First-principles data

According to r2SCAN with a full core hole, a random O atom in amorphous InGaZnO4 (cooled at 3 K/ps) (defect-free) (remark: such values missed their lab check; a learned potential made the glass) has an onset of the O K-edge absorption (where the cross-section reaches 0.25 Mb, with 1 eV broadening, calibrated to ZnO's measured peak, mean over the 3 sites where it's bonded to 1 Ga and 3 Zn) of 532.38 eV, an onset of the O K-edge absorption (where the cross-section reaches 0.25 Mb, with 1 eV broadening, calibrated to ZnO's measured peak, mean over the 5 sites where it's bonded to 2 In and 1 Ga) of 531.78 eV, an onset of the O K-edge absorption (where the cross-section reaches 0.25 Mb, with 1 eV broadening, calibrated to ZnO's measured peak, mean over the 5 sites where it's bonded to 2 In, 1 Ga and 1 Zn) of 532.16 eV, an onset of the O K-edge absorption (where the cross-section reaches 0.25 Mb, with 1 eV broadening, calibrated to ZnO's measured peak, mean over the 3 sites where it's bonded to 2 In and 2 Zn) of 531.67 eV and an onset of the O K-edge absorption (where the cross-section reaches 0.25 Mb, with 1 eV broadening, calibrated to ZnO's measured peak, mean over the 3 sites where it's bonded to 3 In and 1 Zn) of 531.57 eV.